First-principles data

Y4Sc8In4CN15 (space group Fmm2) was studied in hybrid DFT (HSE06), where its calculated maximum bandgap in the neighbourhood of the Fermi energy equals 1.177 eV and its calculated energy of the lowest unoccupied state relative to the highest occupied state equals 0.000 eV.

rock-salt ScP(110) surface (space group Fm-3m) (9.3 Å film) was studied in DFT (LDA) (remark: doubtful: it includes the strain energy of another functional's geometry), where its γ_surf equals 1.90 J/m2.